Calculated properties

According to PBEsol ΔSCF on r2SCAN+rVV10 geometries, a C atom (bonded to O and Co, and to Ir of the surface; one of 4 alike) of intact adsorbed dicobalt hexacarbonyl tert-butylacetylene on clean Ir(111) (coverage = 0.63/nm2) (remark: not checked against measurements; partly dissociated, with a bond stretched by over 18%; at best metastable, as a reacted form is lower) has a core-level C 1s binding-energy shift (relative to C bonded to O and Co in gaseous CCTBA, a mean over 6 such atoms, after adding the adsorbate-free surface's work function) of -1.84 eV.
At the harmonic transition-state theory on rev-vdW-DF2 level, SiHCl₃(ads) → SiHCl₂(ads) + Cl(ads) on Si-terminated NiSi₂(111), CO-precovered at 7.8 nm⁻² (A = 1.15 nm²) (remark: this method missed its lab check on clean surfaces' barriers; the surface itself rearranges; the layer rearranges into a lower form than its reference; the layer has a lower arrangement that the search missed; counts from the reactant's rearranged layer; the top may be too high, as its layer is in a higher form than the reactant's; the layer is metastable; the barrier may be too low, as DFT didn't follow the whole path) shows a log10(k1/s⁻¹), forward step, T = 200 °C of -9.7, a log10(k1/s⁻¹), forward step, T = 300 °C of -5.7 and a log10(k1/s⁻¹), forward step, T = 400 °C of -2.9.
At the HISS level, interstitial O near the interface of SiO2 on 4H-SiC(11-20) (0.8 Å into the amorphous SiO2 from interface 1, bonded to 2 Si at charge +1, bonded to 2 Si at charge -2) (remark: one site in one model; its rebonding leaves an atom further out short of a bond; the defect moves or rebonds away from this site; its depth differs with its charge; the same calculation in HSE06 missed its lab check) shows a thermodynamic transition level ε(0/-1) relative to the 4H-SiC valence band maximum of 0.84 eV.
According to CCSD(T)//ωB97X-D3(BJ), the gas-phase dissociation WCl2Br3 → WClBr3 + Cl (remark: not checked against measurements; some of this molecule's thresholds have a large triples correction) has a bond dissociation energy at 0 K of 2.65 eV.
According to r2SCAN molecular dynamics, the B PKA in boron nitride (F4̄3m) (T = 0 K, 184 atoms, CN = 4 (N), initial velocity along [-1 -0.72 0.65], 11° off the PKA→bonded neighbor vector, impact parameter b = 0.3 Å to N 1.5 Å ahead) (remark: not checked against measurements) has an excess energy of the relaxed damaged cell over the undamaged cell following a recoil of 35.7 eV of 14.59 eV.
At the PW6B95-D3(BJ)//ωB97X-D3(BJ) level, the gas-phase protolysis Ti(N(CH3)2)2Cl2 + N2H4 → Ti(N(CH3)2)(NH2NH)Cl2 + HN(CH3)2 (remark: the same calculation in ωB97M-V missed its lab check on transition metals' reaction enthalpies) shows a reaction enthalpy ΔHr (298 K) of -25.1 kJ/mol.
At the rev-vdW-DF2 level, Rh(CH₂CHCH₂)₃(ads) → Rh(CH₂CHCH₂)₂(CH₂CHCH)(ads) + H(ads) on Rh(211) at a H precoverage of 11.2 nm⁻² (A = 1.78 nm²) (remark: this method missed its lab check on clean surfaces' barriers; only an estimate, as no saddle converged) shows an intrinsic activation energy of the surface step, from the adsorbed reactant of 0.26 eV and a ΔΔE_TS (covered − clean, each vs. gas phase) of 1.55 eV.
According to HISS, a vacancy–Ge defect pair (VC–GeSi) in 4H-carborundum (P6₃mc) (h site of Si, k site of C, net magnetization 0 μB in the 0 charge state and 1 μB in the -1 charge state, -1 charge state in a metastable structure) (remark: such values missed their lab check) has a vertical luminescence energy for conduction-band electron capture, initial defect charge 0 of 0.05 eV, a vertical absorption energy for exciting an electron from the defect at charge -1 to the conduction band of 1.24 eV, a vertical PL energy, valence band hole captured by the defect at q = -1 of 2.44 eV and an optical ionization energy (vertical) for hole detrapping from charge 0 of 3.63 eV.
At the HSE level, a Ti–O defect pair (TiAl–ON) in w-aluminium nitride (charge 0, spin 1, about Cs symmetry, nucleus: Al with 4 N at 1.84 to 1.91 Å, 3.15 Å from the atom with the most spin, mean of 2 alike) (remark: the sign means little, as η is near 1) shows a ²⁷Al quadrupolar coupling constant of -3.44 MHz and an EFG asymmetry parameter η of 0.99.
According to r2SCAN molecular dynamics, the recoil ejection of SiO from the surface of Si₀.₅Ge₀.₅(100)-(2×1):H, one H per dimer atom, with an added O areal density of 0.8 nm⁻² (one trajectory at a recoil energy of 10.31 eV, collective outward-normal kick to SiO including bridging ligands, 3 Si-Ge and 1 O-Si surface bonds, Si 2.83 Å below the highest atom, 1.22 nm² cell, 0 K) has a net restoring force F acting on the recoiling SiO at 87.3 fs of 0.18 eV/Å, a net restoring force F acting on the recoiling SiO at 105.3 fs of 0.30 eV/Å, a net restoring force F acting on the recoiling SiO at 123.3 fs of 0.22 eV/Å, a net restoring force F acting on the recoiling SiO at 142.8 fs of 0.02 eV/Å and a net restoring force F acting on the recoiling SiO at 162.3 fs of 0.03 eV/Å.
According to ωB97X-D3(BJ), the gas-phase ligand exchange CuI + Al(CH3)2Cl → CuCl + Al(CH3)2I has a distance between the newly bonded Cu and Cl atoms in the first product of 2.08 Å, a Mayer bond order between the newly bonded Cu and Cl atoms in the first product of 0.94, a Hirshfeld charge of Cu in the first product of 0.42 e, a length of the newly formed Al–I bond in the second product of 2.47 Å, a second-product Mayer bond order for the newly created Al–I bond of 1.13 and a net charge on Al in the second product from Hirshfeld population analysis of 0.53 e.
At the r²SCAN level, the Mn-S pair (Mn on Cu's site and S on Cu's site) in Cu (Fm-3m) (108-site supercell, 3.60 Å apart, on lattice sites 3.57 Å apart, sharing 4 host neighbours) shows a minimum S-Cu distance of 2.56 Å and a displacement of S from the ideal lattice site of 0.00 Å.